DFT results

Crystal, Space group, Functional, Largest long-lived d-shell local moment in the paramagnetic state [Bohr magnetons], Highest instantaneous on-site magnetic moment of the d electrons [Bohr magnetons], Effective mass enhancement
GaFe6Ge, Amm2, PBEsol+DMFT, 1.459, 2.177, 3.719